tetragonal GaLiPo2 [I-42d, tetragonal] by r²SCAN+rVV10 => volumetric mass density 6.34 g/cm3, energy above the lowest-energy combination of other phases 18 meV atom⁻¹, E_coh per atom 2.87 eV/atom
rhombohedral InLuSe2 [R-3m, rhombohedral] by r²SCAN+rVV10 => volumetric mass density 6.91 g/cm3, E_coh per atom 4.59 eV/atom
monoclinic P4O7S [Cm, monoclinic] by r²SCAN+rVV10 => volumetric mass density 2.11 g/cm3, energy above the lowest-energy combination of other phases 116 meV atom⁻¹, E_coh per atom 4.78 eV/atom
tetragonal ordered K0.5Na0.5N3 [P4/mcc, tetragonal] by PBEsol => volumetric mass density 2.12 g/cm3